FeTi$_{4}$Sn$_{3}$O$_{16}$ in No. 65 by r2SCAN+U -> total magnetic moment per atom 0.00 μ_B/atom
ZnAl$_{6}$GeP$_{8}$ in No. 8 by r²SCAN -> total magnetic moment per atom 0.00 μ_B/atom
AgPN$_{2}$ in No. 122 by r²SCAN -> total magnetic moment per atom 0.00 μ_B/atom
Sr$_{4}$CaO$_{5}$ in No. 10 by r²SCAN -> total magnetic moment per atom 0.00 μ_B/atom
Y$_{2}$MgGeO$_{6}$ in No. 14 by HSEsol -> total magnetic moment per atom 0.00 μ_B/atom
Si$_{7}$C$_{3}$O$_{2}$N$_{4}$ in No. 36 by r²SCAN -> total magnetic moment per atom 0.00 μ_B/atom
Li$_{2}$Pd$_{2}$Be in No. 6 by r²SCAN -> total magnetic moment per atom 0.00 μ_B/atom
AuVO4 in P4/n by r²SCAN -> total magnetic moment per atom 0.00 μ_B/atom
boron monoselenide in No. 166 by r2SCAN+rVV10 -> total magnetic moment per atom 0.00 μ_B/atom
Li$_{2}$MgPd$_{2}$ in No. 164 by r²SCAN -> total magnetic moment per atom 0.00 μ_B/atom
LaPt in No. 63 by r²SCAN -> total magnetic moment per atom 0.00 μ_B/atom
MnAs$_{2}$O$_{4}$ in No. 14 by r2SCAN+U+rVV10 -> total magnetic moment per atom 0.00 μ_B/atom
Mn$_{2}$IrAg in No. 123 by revTPSS -> total magnetic moment per atom 0.00 μ_B/atom
trisilicon tetranitride in No. 148 by r²SCAN -> total magnetic moment per atom 0.00 μ_B/atom
BaZn$_{3}$(NH$_{2}$)$_{3}$F$_{5}$ in No. 1 by r²SCAN -> total magnetic moment per atom 0.00 μ_B/atom
NaIn$_{7}$V$_{7}$O$_{28}$(ClO$_{4}$) in No. 1 by r2SCANh -> total magnetic moment per atom 0.00 μ_B/atom
ZrAs2 in P-3m1 by r²SCAN -> total magnetic moment per atom 0.00 μ_B/atom
Cs$_{2}$CdTe$_{2}$ in No. 72 by r2SCAN+rVV10 -> total magnetic moment per atom 0.00 μ_B/atom
Zr$_{4}$Ta$_{9}$C$_{11}$ in No. 164 by r²SCAN -> total magnetic moment per atom 0.00 μ_B/atom
NaCa$_{3}$Si$_{8}$ in No. 166 by r²SCAN -> total magnetic moment per atom 0.00 μ_B/atom
Mn$_{2}$CoNi in No. 225 by r²SCAN -> total magnetic moment per atom 2.27 μ_B/atom
Zr$_{4}$In$_{2}$C$_{3}$ in No. 164 by r2SCAN+rVV10 (remark: the magnetic order is undecided) -> total magnetic moment per atom 0.04 μ_B/atom
Er2CoSbI2 in P3m1 by r2SCAN+rVV10 (remark: 4f moments left out) -> total magnetic moment per atom 0.00 μ_B/atom
Mg$_{5}$InRhSn$_{11}$O$_{30}$ in No. 8 by HSE -> total magnetic moment per atom 0.00 μ_B/atom